amorphous InGaZnO4 (a-InGaZnO4), O atom (bonded to 1 In, 1 Ga and 2 Zn at 1.91 to 2.26 Å), quenched structure 2, no defects / LAK on r²SCAN geometries (remark: such values missed their lab check; a learned potential made the glass) / NQCC C_Q for ¹⁷O: -2.28 MHz
amorphous In-Ga-Zn oxide (In:Ga:Zn = 3:1:2), O atom (bonded to 2 In and 1 Zn; 2.92 Å from the defect) at an O vacancy (charge +2; the missing O was bonded to 1 In, 1 Ga and 2 Zn; nearest metals Zn at 2.6 Å, Zn at 2.9 Å, Ga at 3.1 Å, In at 3.1 Å and In at 3.4 Å) / LAK on r²SCAN geometries (remark: such values missed their lab check; a learned potential made the glass; includes a lasting rearrangement of the glass) / NQCC C_Q for ¹⁷O: 5.99 MHz